First-principles data

Within GAM, tantalum substituting for hafnium (14-fold site) in Hf6CoP2 [P31m] (1 in 18) is found to have a substitution energy E_sub of 0.02 eV.
Within r²SCAN+rVV10+SOC, arsenic substituting for antimony (site 5 of 6) in Ga5AlSb6 [Pm] (1 in 12) (remark: doubtful: it includes the strain energy of another functional's geometry) is found to have a substitution energy E_sub of -0.24 eV.
Bi substituting for Sn in Mg2SnZnO4 [Pm] (1 in 4) was studied in r²SCAN+D3(BJ)-ATM, where its substitution energy E_sub equals 1.54 eV.
Lithium substituting for silver in AgCu7 [Fmmm] (1 in 4) was studied in GGA-PBEsol, where its substitution energy E_sub equals -0.47 eV.